[HISS] Zr2N2Te (P-3m1): mean atomic volume = 16.5 Å^3/atom
[PBEsol] Mo4C3 (R3m): mean atomic volume = 11.0 Å^3/atom